Computed values

| compound | case | functional | remark | segregation energy relative to a substitutional site in bulk CoSi2 (negative = favorable segregation) [eV] |
|---|---|---|---|---|
| Co substituting for Si at the Σ11 (113)[1-10] symmetric tilt grain boundary in fluorite CoSi2 | substituting for Si 1.5 Å from the boundary plane, one antisite atom per 0.94 nm² | DFT-r2SCAN | not checked against measurements | -0.40 |